Computed values

compound; case; method; remark; ¹¹B Fermi contact term A_iso [MHz]; axial part b of the boron-11 hyperfine tensor (where A∥ = a + 2b) [MHz]
c-boron nitride; silicon incorporated on the boron sublattice (Si_{B}), charge 0, spin 1/2, about C3v symmetry, nucleus: B with 4 N at 1.54 to 1.57 Å, 2.61 Å from the atom with the most spin, mean of 6 alike; r2SCAN on HSE06 geometries; "this charge is never the stable one; the cell is far too small for this state; in a test radical the isotropic part was over 25% off the all-electron value"; 1.06; 0.67